We ran DFT-PBE on a (10-11) slab of TiO2 (titanium dioxide) (P3_221) (3.9 Å thick film) (remark: doubtful: it includes the strain energy of another functional's geometry) and found that its surface formation energy is 0.51 J/m^2. Experiment gives TiO2 (rutile, P42/mnm) a mean surface energy of 2.2 J/m² (surface enthalpy). When the HfNbCrN3 (11-20) surface (P3m1) (6.3 Å thick film) is calculated with DFT-r2SCAN (remark: doubtful: it includes the strain energy of another functional's geometry), the surface formation energy is 2.49 J/m^2. When the (11-20) surface of Zn3SSe2 (P3m1) (4.0 Å film) is calculated with DFT-PBE, the surface formation energy is 0.25 J/m^2. We ran MACE-MPA-0 (machine-learned potential) on the ordered CoGe0.5Si0.5 (100) surface (C2/m) (17.3 Å thick film) and found that its surface formation energy is 1.68 J/m^2.